First-principles data

Task: estimate the HSE06 ΔSCF on r²SCAN geometries result for a Zn atom (with a share of the trapped electrons; neighbours O at 1.86 and 1.99 Å; nearest metal Ga at 2.37 Å; 1.39 Å from the defect) at an O vacancy (charge 0; the missing O was bonded to 1 Ga and 3 Zn; nearest metals Zn at 1.4 Å, Ga at 1.7 Å, Zn at 2.5 Å, Zn at 2.7 Å and Zn at 2.8 Å) in Ga-Zn-O in the amorphous phase (Ga:Zn at. ratio 1:2) (remark: not checked against measurements; a learned potential made the glass).
Answer: Zn 2p binding energy relative to the average for zinc in the defect-free film 0.10 eV

Q: What does RPBE on r²SCAN geometries give for Au at the Mo position in Mo3Al [Pm-3n] (element-rich limits at μi = μi(pure element) or where a vacancy formation energy reaches zero, other compounds neglected) (remark: not checked against measurements)?
A: The solution energy of Au under Mo-rich conditions, relative to bulk Au is 1.73 eV and the solution energy of Au under Al-rich conditions, relative to bulk Au is 1.42 eV.

Task: estimate the r2SCAN result for fcc Ir Σ9 (114)[1-10] symmetrical tilt grain boundary with Zn impurity (solute coverage of one atom per 1.25 nm²) (remark: not checked against measurements; the parted cell's thin grains changed as it relaxed).
Answer: segregation energy to the free surface, referenced to a substitutional solute in bulk Ir, most favourable site on either fracture surface (negative favours segregation) -1.29 eV

Q: What does HSE06 give for Co on Ti's site in anatase TiO2 [I41/amd] (charge -1, spin 2, about Cs symmetry, nucleus: Co with 6 O at 1.88 to 2.09 Å, part of the defect and with the most spin) (remark: not checked against measurements)?
A: The cobalt-59 electric quadrupole coupling constant eQV_zz/h is 211 MHz and the quadrupole asymmetry parameter is 0.03.

Task: estimate the PBEsol ΔSCF on r²SCAN geometries result for the Hf–vacancy complex (Hf_Si–V_N) in beta-Si3N4 (charge -1, on the N site with 3 Si at 1.73 Å, atom: Hf with 4 N at 2.05 to 2.79 Å and 2 Si at 2.55 to 2.63 Å, part of the defect) (remark: such values missed their lab check, which had only other elements; the frozen core may make Hf's shifts 10 to 20% too large).
Answer: Hf 4f binding energy minus that of hafnium substituting for silicon in charge state 0 -1.21 eV

Q: What does LAK on r²SCAN geometries give for an O atom (bonded to 3 In and 1 Zn at 2.07 to 2.45 Å) in amorphous In-Zn oxide (In:Zn = 1:3) (defect-free, quenched sample 7) (remark: such values missed their lab check; a learned potential made the glass)?
A: The nuclear quadrupole coupling constant C_Q of ¹⁷O is 3.75 MHz.

Q: What does r²SCAN on HSE06 geometries give for Ag at the Ga position in beta-Ga2O3 (charge 0, spin 1, on the Ga site with 6 O at a mean 2.00 Å, about Cs symmetry, nucleus: O with 3 Ga at 1.87 to 2.08 Å and 1 Ag at 2.12 Å, 2.12 Å from the atom with the most spin) (remark: in a test radical the isotropic part was over 25% off the all-electron value)?
A: The ¹⁷O isotropic hyperfine coupling constant is -33.4 MHz and the A_dip(¹⁷O) (A∥ = A_iso + 2A_dip) is -16.2 MHz.

Task: estimate the collision-limit rate theory on ωB97M-V//ωB97X-D3(BJ) result for the gas-phase ligand exchange In(CH3)3 + Al(N(CH3)2)3 → In(N(CH3)2)(CH3)2 + Al(N(CH3)2)2(CH3) (remark: not checked against measurements; no saddle was found, and the real rate may be far lower; the pair may be trapped as a complex).
Answer: log10 of an upper bound on the fraction of collisions that lead to reaction at 100 °C in the high-pressure limit -4.7, log10 of an upper bound on the fraction of collisions that lead to reaction at 200 °C in the high-pressure limit -3.7, log10 of an upper bound on the fraction of collisions that lead to reaction at 300 °C in the high-pressure limit -2.9 and log10 of an upper bound on the fraction of collisions that lead to reaction at 400 °C in the high-pressure limit -2.4

Task: estimate the PBEsol on HSE06 geometries result for the Si–vacancy complex (Si_Hf–V_O) in HfZrO4 [Pc] (polar orthorhombic phase, Hf and Zr in alternate (001) planes, charge -1, spin 1/2, on the O site with 2 Hf and 1 Zr at a mean 2.11 Å, about C1 symmetry, nucleus: Si with 2 O at 1.72 to 1.73 Å, part of the defect and with the most spin).
Answer: Voronoi atomic spin population ρ 0.408 electrons

Task: estimate the r2SCAN result for P at the Al position in wurtzite AlN [P63mc] (charge +2, C3v symmetry, atom: the defect's P, with 4 N as neighbours).
Answer: Einstein frequency along the stiffest axis (all other atoms fixed) 592 1/cm, ν̃_E (intermediate-stiffness axis, all other atoms fixed) 592 1/cm and Einstein wavenumber along the softest principal axis (all other atoms fixed) 581 1/cm

Task: estimate the r²SCAN on HSE06 geometries result for Pt on Si's site next to Te on Si's site in diamond cubic Si [Fd-3m] (charge +1, spin 1/2, about Cs symmetry, nucleus: Pt with 3 Si at 2.32 to 2.33 Å and 1 Te at 2.59 Å, part of the defect and with the most spin) (remark: transition-metal guests' couplings missed their lab check; the orbital term is left out, and may be large; in a test radical the isotropic part was over 25% off the all-electron value).
Answer: anisotropic ¹⁹⁵Pt hyperfine coupling constant b (A∥ = a + 2b) 273 MHz

Q: What does HSE06 on r²SCAN geometries give for an In atom (neighbours O at 2.08, 2.14, 2.23, 2.26 and 2.27 Å; nearest metal In at 3.06 Å; 2.57 Å from the defect) at an O vacancy with one H 2.3 Å away (charge 0; as H on metal; the missing O was bonded to 4 In; the metals nearest to the vacant site are In at 1.9 Å, In at 2.3 Å, In at 2.6 Å, In at 2.8 Å and In at 3.5 Å) in amorphous In-Ga-Zn oxide (In:Ga:Zn = 2:1:1) (remark: a learned potential made the glass; this form is never the stable one in HSE06)?
A: The integrated s spin density within the atom's PAW sphere is 0.008 electrons, the spin-up minus spin-down p occupancy of the atom's PAW sphere is 0.006 electrons and the d-orbital spin population in the atom's PAW sphere is 0.003 electrons.

Task: estimate the HSE06-D3(BJ)//r²SCAN+rVV10 result for the reaction O-H* + ZrI4 → O-ZrI3* + HI (first ligand exchange) on hydroxylated m-HfO2(-111) with 2.3 terminal and 2.3 bridging OH per nm² (1.31 nm² supercell) (remark: not checked against measurements).
Answer: overall reaction energy at the most favourable site found (isolated reactants → isolated products) -2.46 eV

Task: estimate the binary-encounter-Bethe (BEB) theory on G0W0 levels//ωB97X-D3(BJ) result for gaseous W(CO)4 (name: tetracarbonyltungsten) (remark: not checked against measurements).
Answer: total ionisation cross section σ_ion for 70 eV electrons 18.6 Å², total ionisation cross section σ_ion for 100 eV electrons 18.6 Å², total ionisation cross section σ_ion for 200 eV electrons 15.4 Å², total ionisation cross section σ_ion for 500 eV electrons 9.37 Å² and total ionisation cross section σ_ion for 1000 eV electrons 5.77 Å²

Task: estimate the rev-vdW-DF2 result for the SiH3CH3* → SiH2CH3* + H* step on Ni/Si-terminated NiSi(111) carrying 1.9 preadsorbed N,N'-dimethylacetamidinate (Me-amd) ligands per nm² (1.54 nm² cell, Me-amd: N,N'-dimethylacetamidinate) (remark: this method missed its lab check on clean surfaces' barriers; the search may have missed a lower arrangement of the layer).
Answer: activation energy (Ea) relative to the adsorbed reactant state 0.40 eV and transition-state energy relative to the gas-phase reactant 0.02 eV

Task: estimate the HSE06 on r²SCAN geometries result for an In atom (bonded to 6 O; to 5 O without the defect; 3.21 Å from the defect) at an O vacancy (charge +2; the missing O was bonded to 2 In and 1 Zn; nearest metals Zn at 2.3 Å, In at 2.5 Å, In at 2.9 Å, Zn at 3.2 Å and In at 3.2 Å) in amorphous In-Zn oxide (In:Zn = 5:1) (remark: such values missed their lab check, which had only other elements; a learned potential made the glass).
Answer: indium-115 quadrupolar coupling C_Q 306 MHz

Task: estimate the rev-vdW-DF2 result for Si in-diffusion at the Al-terminated (110) surface of γ-TiAl (indices of the four-atom cell, 1.5 Si atoms/nm², from its most stable site up to 2.15 Å deep to that 2.15 to 5 Å deep) (remark: not checked against measurements; a whole plane shifted sideways, so it may depend on the slab's size; metastable, as a structure with a displaced host atom lies over 1 eV lower; the saddle leads to a state with a displaced host atom; not the effective barrier, as the route passes a lower minimum that would trap the atom).
Answer: ETS − EIS without zero-point energy 1.06 eV

Q: What does r²SCAN+rVV10 with HSE06 band edges give for Au at the Pb position in B1 PbS (dopant-favourable growth limit, (Δμ_Au, Δμ_Pb) = (0, -1.16) eV with respect to the elements) (remark: not checked against measurements)?
A: The formation energy at the VBM for charge state +1 is 1.51 eV, the formation energy at the VBM for charge state -1 is 0.96 eV and the defect formation energy with EF halfway between the VBM and CBM is 0.55 eV.

Task: estimate the r²SCAN ΔSCF on r²SCAN+rVV10 geometries result for an O atom (bonded to C and Si, and to Ta of the surface) of intact adsorbed SiMe3(OMe) on clean cubic TaN(100) in a distorted geometry (adsorbed at an areal density of 0.65/nm²) (remark: not checked against measurements; the thin slab distorts; the surface is metastable, as it has a lower form; the slab is probably too thin, so it may be 0.4 eV off; at best metastable, as a reacted form is lower).
Answer: initial-state part of the O 1s shift (relative to O bonded to C and Si in gaseous SiMe3(OMe), after adding the adsorbate-free surface's work function) 2.24 eV

Q: What does r²SCAN+rVV10 give for polar orthorhombic (Pca21) HfO2 with Se on 6.25% of the anion sites (stress-free, Hf32O60Se4 cell) (remark: not checked against measurements)?
A: The Hill-averaged bulk modulus is 205 GPa and the Hill-averaged shear modulus is 88 GPa.

Q: What does LAK on r²SCAN geometries give for a Ga atom (bonded to 4 O; to 6 O without the defect; 3.97 Å from the defect) at interstitial H (charge -1; as H on metal; nearest metals In at 1.9 Å, In at 2.1 Å, Ga at 2.8 Å, In at 3.0 Å and Ga at 3.0 Å) in amorphous mixed oxide of indium, gallium and zinc in the atomic proportions 1:4:1 (remark: such values missed their lab check; a learned potential made the glass; usually not the lowest form at this charge)?
A: The gallium-71 quadrupolar coupling C_Q is 22.3 MHz.

Task: estimate the transition-state theory on r²SCAN+rVV10 result for the reaction Ge-S + HBr → Ge-Br + H-S of one molecule with one Ge-S bond in glassy GeS2 (attack at the Ge of one GeS4 unit, 2.21 Å bond taken as typical, leaving S shared by 2 Ge with a bridging angle of 98°) (remark: not checked against measurements; a learned potential made the glass; may be several orders of magnitude too high; leaves out any barrier to the bond's final parting; no tunnelling or back reaction).
Answer: log₁₀ of the elementary-step rate constant in s⁻¹ once the molecule has reached the bond, at 25 °C 1.1 and log10 of the number of reactions per bond per second at 25 °C when equilibrated with the gas at 1 bar -13.7

Task: estimate the r²SCAN+rVV10 result for the reaction Si-O-H* + InMe3 → Si-O-InMe2* + CH4 (next cycle's ligand exchange; following O-H* + SiCl4 → O-SiCl3* + HCl and then O-SiCl3* + H2O → O-SiCl2(OH)* + HCl and then O-SiCl2(OH)* + H2O → O-SiCl(OH)2* + HCl and then O-SiCl(OH)2* + H2O → O-Si(OH)3* + HCl; the grafted Si is bonded to one O of the surface) on OH-terminated α-cristobalite SiO2(101) with 4.9 OH nm⁻² as single silanols (1.63 nm² supercell) (remark: not checked against measurements).
Answer: reactant Ead (negative for exothermic adsorption) -0.91 eV, ΔE from infinitely separated reactants to infinitely separated products -1.57 eV, overall reaction energy at the most favourable site found (isolated reactants → isolated products) -1.86 eV, energy of reaction with all products still adsorbed, relative to the isolated reactants -1.74 eV and desorption energy of the gaseous byproduct 0.17 eV

Task: estimate the r²SCAN on r²SCAN+rVV10 geometries result for an unsupported 6-cation-layer (001) slab cleaved from ferroelectric o-ZrO2 (Pca21) (polar along c, 1×2 in-plane supercell, 2 ion pairs adsorbed (OH⁻ on the positive side, H⁺ on the negative side), 2 substitutional lutetium on zirconium sites and 1 oxygen vacancy per 53 Å² supercell, dopants in the cation plane nearest the positive polar surface) (remark: the same calculation in r2SCAN+rVV10 missed its lab check; the doped film is only metastable with the dopants in the middle; includes a rearrangement of a face with the dopants in the middle).
Answer: E_seg of Lu from mid-film, negative = favorable 0.037 eV per Lu